Calculated properties

AlMe3 adsorbed on amorphous Al2O3 with 7.2 F per nm², coverage 0.90 per nm², reacted: split into AlC2H6 (on F) and CH3 (on Al), 1 Al-C bond opened | HSE06-D3//r2SCAN+rVV10 (remark: not checked against measurements; one small patch, and a learned potential made the glass; counts from the monomer, though the vapour can be largely dimers; the surface is metastable, as it has a lower form; other products may be lower) | reactive adsorption energy relative to the gas-phase molecule (negative = exothermic): -2.07 eV